Computed values

## amorphous SiO2 with 4.1 OH per nm², bis(cyclopentadienyl)cobalt adsorbed on a full inhibitor layer of acetic acid (bound by AcOH + OH* → C2H3O2* + H2O; 3.4 per nm²), less one molecule per cell,, 1.45 nm² cell
transition-state theory on HSE06-D3(BJ)//r²SCAN+rVV10 results
remark: not checked against measurements; one patch of a glass that a learned potential made; the slab has a lower form; with estimated vibrations
molecular desorption activation energy from the local Arrhenius slope at 250 °C: 0.56 eV
lg(k<sub>des</sub>/s⁻¹), molecular desorption, T = 150 °C: 9.5
lg(k<sub>des</sub>/s⁻¹), molecular desorption, T = 250 °C: 10.8
lg(k<sub>des</sub>/s⁻¹), molecular desorption, T = 350 °C: 11.6

## bare W(110), (cyclopentadienyl)tris(dimethylamido)hafnium adsorbed on a full inhibitor layer of 3-hexyne (bound by hexyne → C6H9* + ½ H2; 3.4 per nm²), less one molecule per cell,, 1.48 nm² cell
transition-state theory on r²SCAN+rVV10 results
remark: not checked against measurements; with estimated vibrations
molecular desorption activation energy from the local Arrhenius slope at 250 °C: 1.50 eV
log10 of the prefactor of molecular desorption in s⁻¹ at 250 °C: 24.0
lg(k<sub>des</sub>/s⁻¹), molecular desorption, T = 150 °C: 6.2
lg(k<sub>des</sub>/s⁻¹), molecular desorption, T = 250 °C: 9.6
lg(k<sub>des</sub>/s⁻¹), molecular desorption, T = 350 °C: 11.9

## amorphous Si<sub>3</sub>N<sub>4</sub> with surface densities of 4.3 NH<sub>2</sub> and 4.3 NH per nm², Hf(NO3)4 adsorbed, 1.16 nm² of surface per supercell
transition-state theory on ωB97M-V//r²SCAN+rVV10 results
remark: not checked against measurements; one patch of a glass that a learned potential made; the slab has a lower form
molecular desorption activation energy from the local Arrhenius slope at 250 °C: 1.85 eV
lg(k<sub>des</sub>/s⁻¹), molecular desorption, T = 150 °C: -2.4
lg(k<sub>des</sub>/s⁻¹), molecular desorption, T = 250 °C: 1.9
lg(k<sub>des</sub>/s⁻¹), molecular desorption, T = 350 °C: 4.7
lg(k<sub>des</sub>/s⁻¹), molecular desorption, T = 450 °C: 6.7